When La2MgNiO6 in R-3 is calculated with HSE, the electronic part of the relative permittivity (εel) is 5.34, the refr. index is 2.31, the birefringence magnitude is 0.022, the optical reflectivity at photon energies below Eg is 0.157 and the αe is 16.1 Å³ per formula unit.